Simulation summary

AlSnS2 [R-3m], neutral C interstitial, 28-atom cell / r2SCAN+SOC / electronic DOS in a window of about ±0.4 eV centered on the Fermi energy: 0.127 states/eV per atom
MnTi3C2As2 [P3m1], neutral As self-interstitial (As_{i}), 32-atom cell / hybrid DFT (HSE06) / electronic DOS in a window of about ±0.4 eV centered on the Fermi energy: 0.355 states/eV per atom / spin polarisation near the Fermi level: 12.82 % / net magnetic moment of the simulation cell (spin only): 10.51 μB / largest on-site spin moment: 3.348 μB
NbWMo2 [F-43m], Ti atom occupying a W lattice site (Ti_{W}), 1 in 8 / DFT (PBEsol) / electronic DOS in a window of about ±0.4 eV centered on the Fermi energy: 0.540 states/eV per atom
Hf2NbCr2C5 [R3m] / MGGAC / electronic DOS in a window of about ±0.4 eV centered on the Fermi energy: 0.267 states/eV per atom / spin polarisation near the Fermi level: 37.98 % / largest on-site spin moment: 2.393 μB
AlB2 [P6/mmm], Ti substituting for Al, 1 in 24 / DFT (PBEsol) / electronic DOS in a window of about ±0.4 eV centered on the Fermi energy: 0.129 states/eV per atom
Sc6Cd5Si [Cmmm] / DFT (PBEsol) / electronic DOS in a window of about ±0.4 eV centered on the Fermi energy: 0.830 states/eV per atom
Sb2AsTe2 [C2/m] / r2SCAN+D3(BJ) / electronic DOS in a window of about ±0.4 eV centered on the Fermi energy: 0.191 states/eV per atom
Rh2Pt [Pnma], neutral Rh vacancy (V_{Rh}) (site 1 of 2), 24-atom cell / DFT (r2SCAN) / electronic DOS in a window of about ±0.4 eV centered on the Fermi energy: 1.470 states/eV per atom
BaZn2Bi2 [P-3m1], In atom occupying a Zn lattice site (In_{Zn}), 1 in 12 / r2SCAN+SOC / electronic DOS in a window of about ±0.4 eV centered on the Fermi energy: 0.183 states/eV per atom
InGa2 [Fd-3m], Hg atom occupying an In lattice site (Hg_{In}), 1 in 8 / AM05 (remark: doubtful) / electronic DOS in a window of about ±0.4 eV centered on the Fermi energy: 0.444 states/eV per atom
FeIr4Al3 [P4/mmm], neutral Al vacancy (V_{Al}) (site 3 of 3), 32-atom cell / rVV10 / electronic DOS in a window of about ±0.4 eV centered on the Fermi energy: 0.388 states/eV per atom / spin polarisation near the Fermi level: -25.45 % / net magnetic moment of the simulation cell (spin only): 17.21 μB / largest on-site spin moment: 3.178 μB
Ba2ScPd4Sb3 [P-4m2], neutral Ba vacancy (V_{Ba}), 30-atom cell / optB88-vdW / electronic DOS in a window of about ±0.4 eV centered on the Fermi energy: 0.584 states/eV per atom
ordered Nb0.5Ta1.5C [C2/m] / DFT (r2SCAN) / electronic DOS in a window of about ±0.4 eV centered on the Fermi energy: 0.276 states/eV per atom
TiCoSi [P-62m] / hybrid DFT (HSE06) / electronic DOS in a window of about ±0.4 eV centered on the Fermi energy: 0.331 states/eV per atom
Zr3CuP [Cmcm] / TM / electronic DOS in a window of about ±0.4 eV centered on the Fermi energy: 0.832 states/eV per atom
Sr2PtNSb [P4/mmm], Ca atom occupying a Sr lattice site (Ca_{Sr}), 1 in 12 / DFT (LDA) / electronic DOS in a window of about ±0.4 eV centered on the Fermi energy: 0.303 states/eV per atom
Li4Ba3Bi4 [C2/m], Sb atom occupying a Bi lattice site (Sb_{Bi}) (6-fold site), 1 in 12 / DFT (PBEsol) / electronic DOS in a window of about ±0.4 eV centered on the Fermi energy: 0.187 states/eV per atom
ordered Ge1.75Si0.25C [P3m1] / DFT (r2SCAN) / electronic DOS in a window of about ±0.4 eV centered on the Fermi energy: 0.167 states/eV per atom
Ba2HfMoO6 [Fm-3m], neutral Mo-on-Hf antisite, 40-atom cell / optB88-vdW (remark: doubtful) / electronic DOS in a window of about ±0.4 eV centered on the Fermi energy: 0.360 states/eV per atom / spin polarisation near the Fermi level: 13.20 % / net magnetic moment of the simulation cell (spin only): 1.018 μB / largest on-site spin moment: 0.988 μB
TaRu3 [P63/mmc], neutral Ta vacancy, 24-atom cell / rVV10 / electronic DOS in a window of about ±0.4 eV centered on the Fermi energy: 1.224 states/eV per atom
In5AlN4As2 [P3m1] / DFT (PBEsol) / electronic DOS in a window of about ±0.4 eV centered on the Fermi energy: 0.188 states/eV per atom
Mg4Zn4S3O2SeTe2 [Pmm2] / MS0 / electronic DOS in a window of about ±0.4 eV centered on the Fermi energy: 0.071 states/eV per atom
La2ZnGa3Al4 [P-4m2], Si atom occupying a Ga lattice site (Si_{Ga}) (5-fold site), 1 in 12 / DFT (r2SCAN) / electronic DOS in a window of about ±0.4 eV centered on the Fermi energy: 0.374 states/eV per atom
Ba2SrReO6 [C2/m], neutral O interstitial, 30-atom cell / DFT (r2SCAN) / electronic DOS in a window of about ±0.4 eV centered on the Fermi energy: 0.319 states/eV per atom